Calculated properties

[rev-vdW-DF2] amorphous SiO2 with 4.1 OH per nm², band of the Si-N stretch of N bonded to two C and Si (mixed with the skeletal bend at Si bonded to two C, N and O; skeletal bend at N bonded to two C and Si; one mode per cell) at the reacting site after the step O-H* + SiMe3(NC4H8) → O-SiMe2(NC4H8)* + CH4, 1.5 nm² cell (remark: not checked against measurements; one small patch, and a learned potential made the glass; the product may have lower forms; less sure, as it couples to atoms that were held): infrared intensity (per cell, field normal to the surface) = 7.5 km/mol